DFT results

1. Cs2 S3 Te1 Y2(11-20) surface in #156, thickness t = 10.3 Å: PBEsol E_vac − E_CBM 2.2 eV
2. Ti2CuH2 in I4/mmm, (100) surface, 7.8 Å film: OFR2 (remark: doubtful: it includes the strain energy of another functional's geometry) specific surface energy 1.9 J m⁻²